{"formula": "La3RuIn", "case": "(10-10)-cut slab, ≈13-Å-thick layer, indices in the ordered crystal's lattice basis", "xc": "SOGGA", "computed bandgap [eV]": 0.0}
{"formula": "TiTeSe4O12", "sg": "P-1", "xc": "DFT (LDA)", "computed bandgap [eV]": 1.9}
{"formula": "Zr3Ir2AuAl3", "sg": "P-62m", "xc": "r2SCAN+SOC", "computed bandgap [eV]": 0.0}
{"formula": "FeCo4Ga5(110) surface", "sg": "P4/mmm", "case": "film thickness 8.0 Å", "xc": "PBEsol+DMFT", "computed bandgap [eV]": 0.0}
{"formula": "AgInBi(100) surface", "sg": "Immm", "case": "film thickness 8.3 Å", "xc": "r2SCAN+D4", "computed bandgap [eV]": 0.0}
{"formula": "CrIr(110) surface", "sg": "P4/mmm", "case": "film thickness 16.8 Å", "xc": "DFT (PBEsol)", "remark": "doubtful", "computed bandgap [eV]": 0.0}
{"formula": "VN (vanadium(III) nitride)", "sg": "I4_1md", "experiment": "VN (NaCl type, Fm-3m): band gap = 0 eV (a metal, no gap)", "xc": "DFT (LDA)", "computed bandgap [eV]": 0.0}
{"formula": "NbW4S10", "sg": "Cm", "xc": "HSE06+D3(BJ)", "computed bandgap [eV]": 0.0}